Simulation summary

At the r²SCAN level, an O vacancy with added 2 F near the interface of amorphous SiO2 on amorphous InGaZnO4 (3.3 Å into the amorphous InGaZnO4 from interface 1) (remark: one site in one model; shallow levels aren't counted) shows a stable charge across the gap of amorphous InGaZnO4 of 0.00 e.